compound; symmetry; case; theory; remark; transition level ε(1−/1+) measured from the VBM [eV]; transition level ε(1−/1+) measured down from the CBM [eV]
Sb₄Se₃S₃; Pmc2₁, No. 26; substitutional Sn impurity at the Sb site (Sn_Sb), crystallographic site 2b, atomic coordinates (0.5, 0.42, 0.94); HSE06; further charges may be stable; 0.46; 1.03